Calculated properties

1. ullmannite-type BiIrSe: DFT-HSE06 computed minimum direct band gap 1.61 eV, computed fundamental gap including spin–orbit effects 1.01 eV, computed minimum vertical band gap in the presence of SOC 1.41 eV
2. Ra5IrBr5 (space group C2/m): r²SCAN+rVV10 average Bader volume of Ra 35.7 Å³, average Bader volume of Ir 51.2 Å³, average Bader volume of Br 45.2 Å³
3. tetragonal ZrFePd6 (space group No. 123): DFT-r2SCAN lightness in the CIE L*a*b* color space 83, color coordinate a* -3, CIELAB b* -2, metric chroma C*ab 4
4. Sr3Ga4Si2 (space group C2/m): DFT-r2SCAN optical dielectric constant (real part, 633 nm) 15, Im(ε) at 633 nm 14
5. monoclinic TiPd4Sn (space group No. 12), 119Sn Mössbauer parameters: DFT-r2SCAN δIS (Sn, rel. to CaSnO3 or SnO2) 1.50 mm/s, Sn quadrupole splitting 0.71 mm/s, electric field gradient (EFG) Vzz at tin nuclei -8.21 ×10²¹ V/m², EFG asymmetry parameter η at the Sn site 0.54
6. trigonal WMoTeS3 (space group No. 156): r²SCAN+rVV10 lightness in the CIE L*a*b* color space 69, color coordinate a* 1, CIELAB b* -5, metric chroma C*ab 5
7. monoclinic CsVH2Cl8 (space group No. 12): r²SCAN+rVV10 shifted to the HSE06 gap computed E_onset − Eg 0.02 eV, direct absorption onset at α = 10 μm⁻¹ 2.22 eV, direct absorption coefficient at 589 nm 8.0 per μm, maximum theoretical PV efficiency for a 0.5-micrometer-thick absorber (direct absorption only) 26.2 %
8. triclinic C4H16N10O6S (space group No. 2): r²SCAN+rVV10 shifted to the HSE06 gap direct absorption onset at α = 1 μm⁻¹ 5.60 eV, computed E_onset − Eg 0.41 eV, direct absorption onset at α = 10 μm⁻¹ 5.73 eV, direct absorption coefficient at 589 nm 0.00 per μm, maximum theoretical PV efficiency for a 0.5-micrometer-thick absorber (direct absorption only) 0.0 %
9. tetragonal Cu5AlP (space group No. 123): DFT-r2SCAN average Bader charge of Cu -0.17 e, average Bader charge of Al 1.46 e, average Bader charge of P -0.63 e
10. monoclinic PS (space group No. 14): DFT-r2SCAN non-SOC r2SCAN band gap 2.50 eV
11. orthorhombic CuPt2Te4 (space group No. 65): r²SCAN+rVV10 ΔHf -0.3 eV per atom
12. orthorhombic LaZn3As3 (space group No. 62): DFT-r2SCAN average Bader volume of La 22.3 Å³, average Bader volume of Zn 14.9 Å³, average Bader volume of As 27.5 Å³
13. tetragonal Y2IrPt3Si4 (space group No. 115): DFT-r2SCAN interband part of Im ε(ω) at a photon energy of 0.5 eV 29, interband part of Im ε(ω) at a photon energy of 0.75 eV 17, interband part of Im ε(ω) at a photon energy of 1 eV 14, interband part of Im ε(ω) at a photon energy of 1.25 eV 20, interband part of Im ε(ω) at a photon energy of 1.5 eV 18, interband part of Im ε(ω) at a photon energy of 2 eV 14
14. monoclinic HgSO4·3H2O (space group No. 9): r²SCAN+rVV10 ΔHf -1.1 eV per atom
15. hexagonal Zr4SiC2As (space group No. 187): DFT-r2SCAN volume 16 Å^3/atom
16. monoclinic C16H18 (space group No. 15): r²SCAN + spin-orbit coupling valence-band spin splitting 0.00 meV, valence-band spin-splitting strength αv 0.00 eV Å, conduction-electron spin splitting 0.00 meV, SOC-induced spin-splitting parameter α (conduction band) 0.00 eV Å